Computed values

## ordered Sc0.5Ga0.5N (Pmc2_1)
PET-MAD-S 1.6 (machine-learned potential) results
V/N: 13 Å3/atom

## ordered Mg0.5Zn0.5O (Cmmm), neutral interstitial magnesium, 32-site supercell, all Δμ = 0 relative to the elemental phases
DFT (PBE) results
remark: doubtful: it includes the strain energy of another functional's geometry
defect formation enthalpy ΔHf: 0.8 eV

## ordered Zn0.5Hg0.5S0.5Te0.125Se0.375 (P3m1)
MACE-MPA-0 (machine-learned potential) results
bulk elastic modulus: 50 GPa

## B2 CoFe (Pm-3m), (110) surface, 4.0 Å film
PET-OMat-S (machine-learned potential) results
surface energy σ: 2.3 J/m^2

## Sc3InN4 (P4/mmm)
DFT (PBE) results
calculated electronic band gap: 0.4 eV

## ordered BeCd0.5Zn0.5Te0.5Se1.5 (Cm)
PET-OMat-S (machine-learned potential) results
bulk elastic modulus: 56 GPa

## CoCu5 (P2/m), (001) surface, 6.2 Å film
r2SCAN meta-GGA results
work function Φ: 4.8 eV

## β-Si3N4(0001) surface, t_film = 5.9 Å
HSE06 hybrid DFT results
electron affinity χ: 3.5 eV
observed: Si3N4 (amorphous): electron affinity = 2.1 eV

## NbWTe4 (P-6m2), neutral Nb interstitial, 24-atom cell, from the pure elements
rev-vdW-DF2 results
defect formation enthalpy ΔHf: 1.2 eV

## FePtNi(11-20) surface (P3m1), t_film = 6.6 Å
DFT (PBEsol) results
surface energy σ: 2.3 J/m^2

## AgCo3(111) surface (Pm-3m), t_film = 6.4 Å
DFT (PBE) results
magnetic moment per atom: 1.3 Bohr magnetons per atom

## Li3N (P6/mmm), Ni substituting for Li (6-fold site), 1 in 24
DFT (PBEsol) results
net μ_spin per cell: 1.083 μ_B
maximum site-projected spin moment: 0.735 μ_B